Calculated properties

DFT-PBE predicts that ordered Zr₀.₇₅Hf₀.₂₅O₂ [Amm2] (-3% uniaxial deformation along [100], cell otherwise fixed) has a mean distance to the nearest neighbour of 2.058 Å, a shortest distance from Zr to its first shell of neighbours of 2.052 Å and a longest distance from Zr to its first shell of neighbours of 2.080 Å.